Calculated properties

PBE predicts that a (10-10) film of PtCuSn2 (about 11 Å thick, with Ge for the outermost Sn) has a WF of 4.5 eV. rev-vdW-DF2 predicts that the rhombohedral C1 Hf1 N1 Zr1 (112̄0) surface (R3m, rhombohedral) (9.7 Å thick film) has a WF of 3.5 eV.